Within DFT-r2SCAN, LaMnFeCrN₄ in P3₁, no. 144 is found to have a formation energy of -0.76 eV/atom. Within r²SCAN+U, NiMoO₃ in P1, no. 1 is found to have a formation energy of -1.62 eV/atom. Within r²SCAN+rVV10, SrMg₂Se₄ in Immm, no. 71 is found to have a formation energy of -1.43 eV/atom. Ca₂Sc₂O₅ in P-3m1, no. 164 was studied in DFT-r2SCAN, where its formation energy equals -3.44 eV/atom. Pd₂AuGaO₅ in P2₁/m, no. 11 was studied in r²SCAN+rVV10, where its formation energy equals -0.90 eV/atom. Zn₄HfN₄ in I2₁3, no. 199 was studied in DFT-r2SCAN, where its formation energy equals -0.46 eV/atom. FeCoAl₃ in R3m, no. 160 was studied in DFT-r2SCAN, where its formation energy equals -0.29 eV/atom. LiZn2ScS4 in R-3m was studied in DFT-r2SCAN, where its formation energy equals -1.45 eV/atom. Within DFT-r2SCAN, Nb₃Ag₅ in P4/nmm, no. 129 is found to have a formation energy of 0.03 eV/atom. Within DFT-r2SCAN, Ni3Al4 in Cmmm is found to have a formation energy of -0.62 eV/atom. Within r²SCAN+rVV10, ScAlP₂ in P4/nmm, no. 129 is found to have a formation energy of -0.91 eV/atom. Within r²SCAN+U, CuCo₂FeO₅ in P2₁/m, no. 11 is found to have a formation energy of -1.24 eV/atom.